DFT results

According to HSE06, a neutral V vacancy in a sheet of MgV2O2F8 (26-atom cell) has a computed widest gap near the Fermi level of 2.004 eV, a computed gap between filled and empty levels of 1.355 eV, a net spin moment of the cell of 1 μB and a largest spin moment on one atom of 0.468 μB. According to HSE06+D3(BJ), neutral interstitial tellurium (Te_i) in HfTi4Se8Te2 in P-3m1, No. 164 (45 atoms per supercell) has a density of states within about 0.4 eV of the Fermi level of 0.226 states/eV per atom. At the HSE03 level, a 2D sheet of InSe2 in C2/m, No. 12 (3-layer-thick film) shows an ionization energy of 5.93 eV. At the rev-vdW-DF2 level, a 2D sheet of In2Ga2SSe3 in Pm, No. 6 (2-layer-thick film) (remark: doubtful) shows an ionization energy of 5.96 eV. According to LDA, a neutral gallium-on-aluminum antisite (Ga_Al) (site 2 of 3) in ScGa4Al3N8 in Cm, No. 8 (32 atoms per supercell, pure elements as reference) (remark: doubtful: it includes the strain energy of another functional's geometry) has a defect formation energy of 1.90 eV. According to r2SCAN+SOC, a PtBiS(001) slab in P2_13, No. 198 (film thickness 6.3 Å) (remark: doubtful: it includes the strain energy of another functional's geometry) has a surface energy of 0.45 J/m2. According to MACE-MPA-0 (machine-learned potential), the neutral arsenic vacancy (V_As) (next to 2 Al and 2 Ga) in Ga5AlN4As2 in Cm, No. 8 (36 atoms per supercell, pure elements as reference) has a defect formation energy of 0.86 eV. At the r2SCAN level, a CuCrS2(11-20) slab in R3m, No. 160 (film thickness 3.5 Å) shows a largest spin moment on one atom of 3.121 μB. At the r2SCAN level, a bismuth-for-tellurium substitution (Bi_Te) (next to 2 Ge, 3 In and 1 Sn) in In2SnGeTe4 in P2/m, No. 10 (12.5% Bi-doped) shows a lattice constant a of 7.591 Å, a lattice constant b of 4.377 Å, a lattice constant c of 7.593 Å, a mean distance from the doped site to its 6 nearest neighbours of 3.082 Å and a change in volume per atom of -0.111 %. According to PET-OMat-S (machine-learned potential), Nb5Fe in C2/m, No. 12 has an elastic Debye temperature of 270.6 K. According to HSE06, a gallium-for-zirconium substitution (Ga_Zr) in ZrS3 in P2_1/m, No. 11 (sublattice concentration 1/8) has a computed gap between filled and empty levels of 0.834 eV, a net spin moment of the cell of 1 μB and a largest spin moment on one atom of 0.148 μB. According to r2SCAN, a gallium-for-silicon substitution (Ga_Si) (next to 2 Ge and 2 Si) in ordered Si0.5Ge0.25Sn0.25 in I2_12_12_1, No. 24 (sublattice concentration 1/16) has a lattice constant a of 5.755 Å, a lattice constant b of 5.757 Å, a lattice constant c of 11.68 Å, a mean distance from the doped site to its 4 nearest neighbours of 2.444 Å and a change in volume per atom of 0.443 %. According to LDA, V10Mo in C2/m, No. 12 has a density of states within about 0.4 eV of the Fermi level of 1.508 states/eV per atom. At the SevenNet-0 (machine-learned potential) level, MgBeSn2P4 in I-4, No. 82 shows a shear modulus (Hill average) of 23.11 GPa, a Young's modulus (Hill average) of 61.71 GPa, an elastic constant C11 of 82.08 GPa, an elastic constant C12 of 51.48 GPa, an elastic constant C13 of 51.25 GPa and an elastic constant C33 of 88.73 GPa. At the HSE06 level, a Sc2Cu2Bi(101) slab in P4/mbm, No. 127 (film thickness 8.4 Å) shows a work function of 3.23 eV. At the r2SCAN+SOC level, a Nb4N5(110) slab in I4/m, No. 87 (film thickness 4.8 Å) shows a density of states within about 0.2 eV of the Fermi level of 0.327 states/eV per atom.